First-principles data

| Formula | Symmetry | System | Method | Remark | Substitutional energy [eV] |
|---|---|---|---|---|---|
| K2SiP2 | Ibam | In substituting for Si, 1 in 6 | hybrid DFT (HSE06) | doubtful: it includes the strain energy of another functional's geometry | 1.6 |
| Hg$_5$ZnS$_3$Se$_3$ | P3m1 | antimony atom occupying a sulfur lattice site (SbS) (site 3 of 3), 1 in 9 | mBEEF | doubtful: it includes the strain energy of another functional's geometry | 1.6 |
| AuCu$_4$In | F$\bar{4}$3m | lead atom occupying an indium lattice site (PbIn), 1 in 4 | DFT-PBEsol | - | 0.7 |
| Sb$_4$Te$_3$ | R$\bar{3}$m | calcium atom occupying an antimony lattice site (CaSb) (6-fold site), 1 in 16 | PET-OMat-S (machine-learned potential) | - | -2.9 |
| Cd2Ge2P3As | C2 | Si substituting for As, 1 in 4 | hybrid DFT (HSE06) | doubtful: it includes the strain energy of another functional's geometry | 1.6 |
| discandium carbide | P$\bar{3}$m1 | titanium atom occupying a scandium lattice site (TiSc), 1 in 18 | r²SCAN-L | doubtful: it includes the strain energy of another functional's geometry | 0.1 |
| Sc$_2$RhGa$_3$ | P6$_3$/mmc | cadmium atom occupying a gallium lattice site (CdGa), 1 in 18 | SG4 | doubtful: it includes the strain energy of another functional's geometry | 1.1 |
| ordered Sc$_{0.5}$Ga$_{0.125}$Al$_{0.375}$N | Cm | yttrium atom occupying a scandium lattice site (YSc) (site 4 of 4), 1 in 8 | DFT-PBEsol | - | 0.8 |
| silica | P1 | bromine atom occupying an oxygen lattice site (BrO) (site 3 of 8), 1 in 32 | hybrid DFT (HSE06) | doubtful: it includes the strain energy of another functional's geometry | 5.6 |
| La$_2$ZnGa$_3$Al$_4$ | P$\bar{4}$m2 | mercury atom occupying a gallium lattice site (HgGa) (5-fold site), 1 in 12 | PET-OMAD-S (machine-learned potential) | - | -0.1 |
| Cu$_2$CdGeSe$_3$Te | Cm | bismuth atom occupying a tellurium lattice site (BiTe), 1 in 4 | optPBE-vdW | doubtful: it includes the strain energy of another functional's geometry | 1.1 |
| TiS3 | P21/m | Bi substituting for S (site 2 of 3), 1 in 24 | MACE-MPA-0+D3(BJ) (machine-learned potential) | doubtful | 1.1 |
| β-magnesium silicide | - | tin atom occupying a silicon lattice site (SnSi), 1 in 16 | hybrid DFT (HSE06) | - | 0.0 |
| magnesium metasilicate ilmenite | - | rhenium atom occupying a magnesium lattice site (ReMg), 1 in 14 | DFT (r2SCAN) | - | 8.5 |
| Ga$_7$P$_6$As | Cm | germanium atom occupying a phosphorus lattice site (GeP) (site 4 of 6), 1 in 12 | PET-MAD-S 1.6+D3(BJ) (machine-learned potential) | - | 1.6 |
| ordered Sn$_{0.375}$Si$_{0.125}$Ge$_{0.5}$ | Pmm2 | antimony atom occupying a tin lattice site (SbSn) (next to 2 Ge and 2 Sn), 1 in 12 | DFT (LDA) | doubtful: it includes the strain energy of another functional's geometry | 0.5 |
| HgTl$_4$S$_2$ | P$\bar{1}$ | iodine atom occupying a sulfur lattice site (IS), 1 in 10 | DFT (r2SCAN) | doubtful | 0.2 |
| RhTe$_6$Br$_3$ | R$\bar{3}$c | iodine atom occupying a bromine lattice site (IBr), 1 in 12 | DFT-PBEsol | doubtful: it includes the strain energy of another functional's geometry | 0.3 |
| Ti$_3$AlC | R$\bar{3}$m | chromium atom occupying an aluminum lattice site (CrAl), 1 in 7 | r²SCAN+rVV10 | doubtful: it includes the strain energy of another functional's geometry | 2.2 |
| A15 trichromium silicide | - | indium atom occupying a chromium lattice site (InCr), 1 in 24 | r²SCAN+rVV10 | - | 3.8 |
| beta-yttrium disilicate | - | calcium atom occupying an yttrium lattice site (CaY), 1 in 6 | DFT (r2SCAN) | - | 4.4 |
| barium hexafluororhodate(IV) | R$\bar{3}$m | oxygen atom occupying a fluorine lattice site (OF), 1 in 18 | DFT (r2SCAN) | doubtful: the reference from which the result counts may be unsound | 1.7 |
| 2H-silver | - | substitutional tantalum atom (TaAg), 1 in 36 | r²SCAN+SOC | doubtful: it includes the strain energy of another functional's geometry | 2.3 |
| Ir$_2$PdSn$_4$ | R$\bar{3}$m | zinc atom occupying a tin lattice site (ZnSn) (6-fold site), 1 in 16 | DFT (r2SCAN) | - | 0.9 |